[DD-r2SCAN] monoclinic HfO₂, Hᵢ-Hᵢ complex, net spin 0 μB at charge +2 and 1 μB at charge +1 (remark: one charge is never the lowest (negative U); the pair isn't bound at some charges; such values missed their lab check): vertical excitation energy from the defect level to the CBM, initial charge state +1 = 1.83 eV